DFT results

Within r2SCAN+rVV10, the reaction O-H* + Hf(OiPr)4 → O-Hf(OiPr)3* + iPrOH (Hf(OiPr)4 = tetraisopropoxohafnium) at a full inhibitor layer of (dimethylamino)trimethylsilane (bound by SiMe3(NMe2) + H* → SiC3H9* + C2H7N; 2.5 per nm²), less one molecule per cell, on amorphous HfO$_{2}$ with 6.7×10¹⁴ OH/cm² (lateral cell area: 1.19 nm²) (remark: one patch of a glass that a learned potential made) is found to have a reacting H-O distance at the transition state (shortest of 4) of 0.97 Å, a reacting H-O distance at the transition state (longest of 4) of 2.34 Å, a reacting Hf-O distance at the transition state (shorter of two) of 2.12 Å and a reacting Hf-O distance at the transition state (longer of two) of 2.14 Å.
The reaction Hf(NMe2)4 → C8H23HfN4* + H* (by C-H scission; Hf(NMe2)4 = tetrakis(dimethylamido)hafnium) at a full inhibitor layer of butanethiol (bound by BuSH + OH* → C4H9S* + H2O; 3.8 per nm²), less one molecule per cell, on model Ru native oxide: disordered RuO$_{2}$ overlayer on Ru(0001), 3.8 OH per nm² (lateral cell area: 1.57 nm²) was studied in r2SCAN+rVV10 (remark: an unconfirmed saddle; one patch of a glass that a learned potential made; the reference layer relaxed to a lower form), where its reacting H-O distance at the transition state equals 1.21 Å, its reacting C-H distance at the transition state equals 1.37 Å and its reacting C-Ru distance at the transition state equals 3.37 Å.
Within r2SCAN+rVV10, the reaction Ru(tmm)(CO)3 → C7H5O3Ru* + H* (by C-H scission, and then H2O leaves to the gas; Ru(tmm)(CO)3 = tricarbonyl(trimethylenemethane)ruthenium) at a full inhibitor layer of (dimethylamino)trimethylsilane (bound by SiMe3(NMe2) + H* → SiC3H9* + C2H7N; 2.8 per nm²) on w-CoO(0001) with a bridging OH density of 5.7 × 10¹⁴ cm⁻² (Co native oxide model) (lateral cell area: 1.40 nm²) (remark: an unconfirmed saddle) is found to have a reacting H-O distance at the transition state of 1.24 Å, a reacting C-Co distance at the transition state of 2.14 Å, a reacting C-H distance at the transition state of 1.42 Å and a reacting O-Co distance at the transition state of 3.00 Å.
Within r2SCAN+rVV10, the reaction [C8H17O3P]H* + RuO4 → [C8H17O3P]ORuO2(OH)* at a full inhibitor layer of octylphosphonic acid (bound by OctPO3H2 → PC8H18O3* + ½ H2; 5.7 per nm²) on clean Ru(0001) (lateral cell area: 1.57 nm²) is found to have a reacting H-O distance at the transition state of 1.08 Å, a reacting C-O distance at the transition state of 2.35 Å and a reacting C-H distance at the transition state of 1.53 Å.